Calculated properties

Task: estimate the HSE06+SOC result for electron transport in O7Pb3Ti2 [I4/mmm, #139].
Answer: max. power factor/τ (Seebeck magnitude ≥ 100 μV/K, T = 600 K) 28 ×10¹⁰ W/(m K² s)

Task: estimate the HSE06+SOC result for electron transport in BiSbTe3 [P2/m, #10].
Answer: max. power factor/τ (Seebeck magnitude ≥ 100 μV/K, T = 600 K) 9.7 ×10¹⁰ W/(m K² s) and max. power factor/τ (Seebeck magnitude ≥ 100 μV/K, T = 900 K) 11 ×10¹⁰ W/(m K² s)